Calculated properties

compound & system & functional & remark & conduction band minimum below the vacuum level [eV] \\
\hline
ZrSSe & 2D sheet & HSE06 & doubtful & 4.96 \\
WS₂ & 2D sheet, +1.2% biaxial strain in its plane & HSE06 & - & 3.82 \\
SiP & sheet, +2% biaxial strain in its plane & PBEsol & - & 4.13 \\
SnHfN₂Cl₂ & 2D sheet & HSE06 & doubtful & 4.53 \\
ordered W₀.₅Mo₀.₅S₂ & 2D sheet, +1.5% biaxial strain in its plane & PBEsol & - & 4.23 \\
ZrNBr & sheet, -1% biaxial strain in its plane & HSE06 & - & 4.18 \\
WMoS3Se & sheet & HSE06 & doubtful & 3.51 \\
BN & 2D sheet & PBE & - & 1.13 \\